Task: estimate the GGA-PBEsol result for monoclinic sodium periodate (P2_1/c, monoclinic).
Answer: net magnetic moment μ 0.0 Bohr magnetons per atom

Q: What does r²SCAN+U give for orthorhombic Ba3FeOsO7 (Amm2, orthorhombic)?
A: The mass per unit volume is 6.08 g/cm^3 and the formation energy with respect to competing phases is 159 meV per atom.

Q: What does GGA-PBE give for rhombohedral zirconium monobromide (R3m, rhombohedral)?
A: The largest atom-resolved magnetic moment is 0.34 μ_B, the net magnetization is 0.05 T, the absolute spin polarisation at the Fermi level is 11 % and the E(lowest non-FM order) − E(FM) is 2 meV per magnetic atom.

Q: What does r²SCAN+D4 give for triclinic Pt5C2O2Cl10 (P-1, triclinic)?
A: The net magnetic moment μ is 0.0 Bohr magnetons per atom.

Task: estimate the r²SCAN+rVV10 result for tetragonal Cs3Ca3H2Br7 (P4/mmm, tetragonal).
Answer: net magnetic moment μ 0.0 Bohr magnetons per atom

Task: estimate the HSE result for tetragonal CsAuHg (P4/nmm, tetragonal).
Answer: theoretical Eg^dir 0.43 eV

Task: estimate the r²SCAN result for orthorhombic Cs3Er2Sb3 (Pmmn, orthorhombic) (remark: 4f levels left out).
Answer: theoretical Eg^dir 1.07 eV

Task: estimate the GGA-PBE result for hexagonal niobium (P6/mmm, hexagonal).
Answer: net magnetic moment μ 0.0 Bohr magnetons per atom